First-principles data

compound, space group, theory, result
antiperovskite Li3HTe, -, r²SCAN + SOC, spin-orbit-induced spin splitting in the valence band 0.00 meV; valence-band spin-splitting constant 0.00 eV Å; CB split-off energy 0.018 eV; conduction-electron spin splitting 0.00 meV; linear spin-splitting coefficient of the conduction band 0.00 eV Å
NaIBr4, "C2/c, #15", r²SCAN + SOC, spin-orbit-induced spin splitting in the valence band 0.00 meV; valence-band spin-splitting constant 0.00 eV Å; conduction-electron spin splitting 0.00 meV; linear spin-splitting coefficient of the conduction band 0.00 eV Å
sarcopside-type magnesium phosphate, -, r²SCAN + SOC, spin-orbit-induced spin splitting in the valence band 0.00 meV; valence-band spin-splitting constant 0.00 eV Å; conduction-electron spin splitting 0.00 meV; linear spin-splitting coefficient of the conduction band 0.00 eV Å
ZrZnBa2S5, "Cmc21, #36", r²SCAN + SOC, spin-orbit-induced spin splitting in the valence band 0.00 meV; conduction-electron spin splitting 0.00 meV
SrB2Br8, C2/c, r²SCAN + SOC, spin-orbit-induced spin splitting in the valence band 0.00 meV; valence-band spin-splitting constant 0.00 eV Å; conduction-electron spin splitting 0.00 meV; linear spin-splitting coefficient of the conduction band 0.00 eV Å
Mo2BaRb2O8, "R-3m, #166", r²SCAN + SOC, spin-orbit-induced spin splitting in the valence band 0.00 meV; valence-band spin-splitting constant 0.00 eV Å; conduction-electron spin splitting 0.00 meV; linear spin-splitting coefficient of the conduction band 0.00 eV Å
C13H16N2O6, "P-1, #2", r²SCAN + SOC, spin-orbit-induced spin splitting in the valence band 0.00 meV; valence-band spin-splitting constant 0.00 eV Å; conduction-electron spin splitting 0.00 meV; linear spin-splitting coefficient of the conduction band 0.00 eV Å
zirconium tungsten molybdate, "R3, #146", r²SCAN + SOC, spin-orbit-induced spin splitting in the valence band 0.00 meV; conduction-electron spin splitting 0.00 meV
C10H10Cl2HgN6O2, "P-1, #2", r²SCAN + SOC, spin-orbit-induced spin splitting in the valence band 0.00 meV; valence-band spin-splitting constant 0.00 eV Å; conduction-electron spin splitting 0.00 meV; linear spin-splitting coefficient of the conduction band 0.00 eV Å
Zn2CdO3, "Cc, #9", r²SCAN + SOC, spin-orbit-induced spin splitting in the valence band 1 meV; valence-band spin-splitting constant 0.09 eV Å; conduction-electron spin splitting 0.00 meV
CuBaAsSe3, "P21/m, #11", r²SCAN + SOC, spin-orbit-induced spin splitting in the valence band 0.00 meV; valence-band spin-splitting constant 0.00 eV Å; conduction-electron spin splitting 0.00 meV; linear spin-splitting coefficient of the conduction band 0.00 eV Å
LiNa2CsCl4, "Cmcm, #63", r²SCAN + SOC, spin-orbit-induced spin splitting in the valence band 0.00 meV; valence-band spin-splitting constant 0.00 eV Å; conduction-electron spin splitting 0.00 meV; linear spin-splitting coefficient of the conduction band 0.00 eV Å
anatase-type tin dioxide, -, r²SCAN + SOC, spin-orbit-induced spin splitting in the valence band 0.00 meV; valence-band spin-splitting constant 0.00 eV Å; conduction-electron spin splitting 0.00 meV; linear spin-splitting coefficient of the conduction band 0.00 eV Å
MoYN3, "Pmc21, #26", r²SCAN + SOC, spin-orbit-induced spin splitting in the valence band 0.00 meV; conduction-electron spin splitting 51 meV; linear spin-splitting coefficient of the conduction band 0.35 eV Å
LaO2H2I, "P21/m, #11", r²SCAN + SOC, spin-orbit-induced spin splitting in the valence band 0.00 meV; valence-band spin-splitting constant 0.00 eV Å; conduction-electron spin splitting 0.00 meV; linear spin-splitting coefficient of the conduction band 0.00 eV Å
ordered KBr0.2Cl0.8, "R-3m, #166", r²SCAN + SOC, spin-orbit-induced spin splitting in the valence band 0.00 meV; valence-band spin-splitting constant 0.00 eV Å; conduction-electron spin splitting 0.00 meV; linear spin-splitting coefficient of the conduction band 0.00 eV Å
PbLi2RbF5, "P4/mmm, #123", r²SCAN + SOC, spin-orbit-induced spin splitting in the valence band 0.00 meV; valence-band spin-splitting constant 0.00 eV Å; conduction-electron spin splitting 0.00 meV; linear spin-splitting coefficient of the conduction band 0.00 eV Å
CdMgRb2As2, "P-4m2, #115", r²SCAN + SOC, spin-orbit-induced spin splitting in the valence band 0.00 meV; conduction-electron spin splitting 0.00 meV
TiBa2S4, "P21/m, #11", r²SCAN + SOC, spin-orbit-induced spin splitting in the valence band 0.00 meV; valence-band spin-splitting constant 0.00 eV Å; conduction-electron spin splitting 0.00 meV; linear spin-splitting coefficient of the conduction band 0.00 eV Å
yttrium oxyfluoride, "Pnma, #62", r²SCAN + SOC, spin-orbit-induced spin splitting in the valence band 0.00 meV; valence-band spin-splitting constant 0.00 eV Å; conduction-electron spin splitting 0.00 meV; linear spin-splitting coefficient of the conduction band 0.00 eV Å
AuSbOS, "P21, #4", r²SCAN + SOC, spin-orbit-induced spin splitting in the valence band 59 meV; conduction-electron spin splitting 15 meV
Ca2GeAs2, "P21/c, #14", r²SCAN + SOC, spin-orbit-induced spin splitting in the valence band 0.00 meV; valence-band spin-splitting constant 0.00 eV Å; conduction-electron spin splitting 0.00 meV; linear spin-splitting coefficient of the conduction band 0.00 eV Å
Ag2BaTe2Se6, "P-1, #2", r²SCAN + SOC, spin-orbit-induced spin splitting in the valence band 0.00 meV; valence-band spin-splitting constant 0.00 eV Å; conduction-electron spin splitting 0.00 meV; linear spin-splitting coefficient of the conduction band 0.00 eV Å
C32H18F4, "P-1, #2", r²SCAN + SOC, spin-orbit-induced spin splitting in the valence band 0.00 meV; valence-band spin-splitting constant 0.00 eV Å; conduction-electron spin splitting 0.00 meV; linear spin-splitting coefficient of the conduction band 0.00 eV Å
Y2MgHfO6, P21/c, r²SCAN + SOC, spin-orbit-induced spin splitting in the valence band 0.00 meV; valence-band spin-splitting constant 0.00 eV Å; conduction-electron spin splitting 0.00 meV; linear spin-splitting coefficient of the conduction band 0.00 eV Å
calcium tetrafluoroborate, "C2/m, #12", r²SCAN + SOC, spin-orbit-induced spin splitting in the valence band 0.00 meV; valence-band spin-splitting constant 0.00 eV Å; conduction-electron spin splitting 0.00 meV; linear spin-splitting coefficient of the conduction band 0.00 eV Å
In2KCsCl4, "P2/m, #10", r²SCAN + SOC, spin-orbit-induced spin splitting in the valence band 0.00 meV; valence-band spin-splitting constant 0.00 eV Å; conduction-electron spin splitting 0.00 meV; linear spin-splitting coefficient of the conduction band 0.00 eV Å
ZnKPS4, "P21/m, #11", r²SCAN + SOC, spin-orbit-induced spin splitting in the valence band 0.00 meV; valence-band spin-splitting constant 0.00 eV Å; conduction-electron spin splitting 0.00 meV; linear spin-splitting coefficient of the conduction band 0.00 eV Å
AuCuSe2S2, "P21/m, #11", r²SCAN + SOC, spin-orbit-induced spin splitting in the valence band 0.00 meV; valence-band spin-splitting constant 0.00 eV Å; conduction-electron spin splitting 0.00 meV; linear spin-splitting coefficient of the conduction band 0.00 eV Å
C3H3N7O3, "P-1, #2", r²SCAN + SOC, spin-orbit-induced spin splitting in the valence band 0.00 meV; valence-band spin-splitting constant 0.00 eV Å; conduction-electron spin splitting 0.00 meV; linear spin-splitting coefficient of the conduction band 0.00 eV Å
C14H10BrN3, "Cc, #9", r²SCAN + SOC, spin-orbit-induced spin splitting in the valence band 0.00 meV; conduction-electron spin splitting 0.00 meV
CuK5PoO2, "P4/mmm, #123", r²SCAN + SOC, spin-orbit-induced spin splitting in the valence band 0.00 meV; valence-band spin-splitting constant 0.00 eV Å; conduction-electron spin splitting 0.00 meV; linear spin-splitting coefficient of the conduction band 0.00 eV Å